Calculated properties

transition-state theory on RPBE//r2SCAN+rVV10 gives the reaction Cl* + H* → HCl(g) (recombinative desorption) at the two atoms of one dimer (Si-Cl and Si-H) on H-terminated Si0.25Ge0.75(001)-(2×1) apart from the reaction site (2.51 nm² surface cell) (remark: r2SCAN+rVV10 missed its lab check on barriers; one random arrangement of the alloy; the products lie above the transition state) a log10 k (k in s⁻¹) at 300 °C of -6.9, a log10 k (k in s⁻¹) at 400 °C of -3.8 and a log10 k (k in s⁻¹) at 500 °C of -1.5.
HSE06 ΔSCF gives an O atom (bonded to 3 Al at 1.73 to 1.93 Å; 2.2 Å from the defect's centre; 2.3 Å into the amorphous Al2O3 from the interface) at an O vacancy (charge +2; 0.4 Å into the amorphous Al2O3 from the interface) in a stack of a-Al2O3-coated a-InGaZnO4 (remark: atoms' shifts narrowly missed their lab check; one small model of the interface; includes a wider rearrangement of the stack; atoms move off their sites; the band offset between the layers probably has the wrong sign) an O 1s CLS vs. mean BE inside defect-free a-InGaZnO4 of 1.17 eV.
r2SCAN+rVV10 gives SiHCl3 adsorbed on bare cubic TaN(100), distorted (coverage 0.65 per nm², reacted: split into SiHCl2 (on Ta) and Cl (on Ta), 1 Si-Cl bond opened) (remark: this method missed its lab check; the thin slab distorts; the surface is metastable, as it has a lower form; other products may be lower) a reaction energy for chemisorption from the gas, with reaction at the surface (negative = exothermic) of -3.64 eV.
ωB97M-V//ωB97X-D3(BJ) gives the gas-phase dissociation WCl5(PMe3)⁺ → WCl4(PMe3) + Cl⁺ (remark: not checked against measurements; far from the other functionals) a ΔE of dissociation at 0 K of 7.56 eV.
transition-state theory on optB88-vdW//r2SCAN+rVV10 predicts that the reaction O-H* + HfCp(NMe2)3 → O-Hf(C5H5)(NMe2)2* + HNMe2 (HfCp(NMe2)3 = (cyclopentadienyl)tris(dimethylamido)hafnium) at a full inhibitor layer of pivalic acid (bound by tBuCOOH + OH* → C5H9O2* + H2O; 3.3 per nm²) on amorphous HfO2 with 6.7 OH per nm² (1.19 nm² cell, gas at 10 Pa) (remark: not checked against measurements; a surface atom is drawn up, over an unknown barrier; an unconfirmed saddle; one patch of a glass that a learned potential made; with estimated vibrations) has a common logarithm of the net per-site reaction rate in s⁻¹ at 150 °C, competition from other reactions ignored of -27.0, a common logarithm of the net per-site reaction rate in s⁻¹ at 250 °C, competition from other reactions ignored of -23.2 and a common logarithm of the net per-site reaction rate in s⁻¹ at 350 °C, competition from other reactions ignored of -20.7.
HSE06-D3(BJ)//r2SCAN+rVV10 predicts that the reaction Al* + F* + HCOOH(g) → Al(HCOO)* + HF(g) at the added Al atom (originally bonded to 5 F) on α-AlF3(01-12) with one extra AlF3 formula unit (1.92 nm² surface cell) (remark: not checked against measurements; a state may be metastable) has a ΔE_rxn for the ligand-uptake step of -0.24 eV.
LAK on r2SCAN geometries gives an O atom (bonded to 2 In and 1 Ga; 3.93 Å from the defect) at an O vacancy (charge 0; the missing O was bonded to 1 In, 1 Ga and 1 Zn; nearest metals Ga at 1.4 Å, In at 1.8 Å, Zn at 2.4 Å, Zn at 3.2 Å and Zn at 3.3 Å) in amorphous In-Ga-Zn oxide (In:Ga:Zn = 1:1:2) (remark: such values missed their lab check; a learned potential made the glass) a ¹⁷O quadrupolar coupling constant C_Q of 5.21 MHz.
PBEsol on rescaled r2SCAN geometries gives a freestanding 0.89-nm-thick (100)-oriented thin film of Cu (Fm-3m) (5 ML thick) (remark: not checked against measurements) an energy ΔE above the bulk crystalline phase (T = 0 K) of 0.282 eV/atom and a surface excess energy based on nominal area at 0 K of 1.78 J m-2.
RPBE on rescaled PBEsol geometries predicts that the (3 3 -1) facet of RuAl (Pm-3m) (unreconstructed stepped surface with (110) terraces, edge termination ranked second in stability by PBEsol at midpoint chemical potentials, minimum coordination number 7 (on Ru), Al-deficient by 0.5 atoms per period vs. bulk and terraces) (remark: not checked against measurements) has a γ_surf (chemical potentials midway between the pure elements' limits) of 2.58 J m-2.
r2SCAN+rVV10 gives the reaction C6H13S* + H2 → HexSH + H* at a full inhibitor layer of hexanethiol (bound by HexSH → C6H13S* + ½ H2; 5.7 per nm²) on Ru (0001), bare (1.57 nm² supercell) a dTS(H–S) of the bond formed in the reaction of 1.48 Å, a H-H separation in the transition state, bond broken in the reaction of 1.18 Å, a S-Ru interatomic distance at the TS geometry (min. of 3 bonds broken in the reaction) of 2.32 Å, a longest sulfur–ruthenium distance in the transition state among the 3 such bonds broken in the reaction of 3.06 Å, a lower bound on ν_imag of the transition state of 937 cm^-1 and a zero-point energy correction to the transition-state energy relative to the separated reactants of 0.07 eV.
RPBE//rev-vdW-DF2 gives the reaction MoO2Br* → MoOBr* + O* on Si-terminated Mo3Si(110) a reaction barrier measured from the adsorbed reactant of 0.67 eV.
r2SCAN+rVV10 gives a Ta adatom on Al(111) a distance to the closest Al atom at the energetically most favorable site of 2.52 Å, a Δz from the clean surface's topmost atom, at the most stable binding site of 1.78 Å and an abs(ms) of the adatom from Hirshfeld partitioning, lowest-energy adsorption site of 0.94 μB.
RPBE-D3//r2SCAN+rVV10 gives aniline adsorbed on bare In0.5Ga0.5As(110) (molecular adsorption, coverage 0.69 nm⁻²) (remark: the same calculation in r2SCAN+rVV10 missed its lab check; the alloy is an ordered stand-in) a binding energy to the surface (negative if bound) of -1.10 eV.
HSE06 ΔSCF gives an Al atom (bonded to 4 O at 1.74 to 1.82 Å; 2.5 Å from the defect's centre; 0.1 Å into the amorphous Al2O3 from the interface) at interstitial H (charge +1; 1.9 Å into the amorphous SiO2 from the interface) in a stack of a-Al2O3-coated a-SiO2 (remark: atoms' shifts narrowly missed their lab check; one small model of the interface; the frozen core made Al's shifts 12% off in test molecules) a ΔBE (Al 2p, same atom, with defect minus without) of 1.55 eV.
transition-state theory on rev-vdW-DF2//r2SCAN+rVV10 predicts that the reaction Mo(NMe2)4 → C8H23MoN4* + H* (by C-H scission, on the surface's metal atoms; Mo(NMe2)4 = tetrakis(dimethylamido)molybdenum) at a full inhibitor layer of bis(dimethylamino)dimethylsilane (bound by SiMe2(NMe2)2 → SiC4H12N* + C2H6N*; 1.1 per nm²) on TiN(100) (clean surface) (lateral cell area 1.78 nm², under 10 Pa of gas) (remark: not checked against measurements; its electronic state is in doubt; with estimated vibrations) has an activation energy of the reaction from the adsorbed state, from the local Arrhenius slope at 250 °C of 1.69 eV, a log10 of the surface reaction rate constant relative to the adsorbed state, k in s⁻¹, T = 250 °C of -8.2 and a log10 of the reaction probability per impingement at T = 250 °C of -22.1.
transition-state theory on rev-vdW-DF2//r2SCAN+rVV10 predicts that the reaction O-H* + Hf(NMe2)4 → O-Hf(NMe2)3* + HNMe2 (Hf(NMe2)4 = tetrakis(dimethylamido)hafnium) at a full inhibitor layer of butyltrihydroxysilane (bound by Si(nBu)(OH)3 + H* → SiC4H11O2* + H2O; 2.8 per nm²), less one molecule per cell, on a-SiO2 with an OH site density of 4.1 sites/nm² (lateral cell area 1.45 nm², under 10 Pa of gas) (remark: not checked against measurements; from a constrained structure, not a true saddle; one patch of a glass that a learned potential made; the slab has a lower form; with estimated vibrations) has a log10 of the reverse rate constant in s⁻¹ at 250 °C of 3.8 and a log10 of the reaction probability per impingement at T = 250 °C of 0.0.